Simulation summary

α-gallium(III) nitride, substitutional lithium on the gallium site, in the q = -2 charge state by HSE06 => on-site force constant of Li (softest direction) 5.3 eV/Å², on-site force constant of Li (intermediate direction) 5.9 eV/Å², on-site force constant of Li (stiffest direction) 5.9 eV/Å²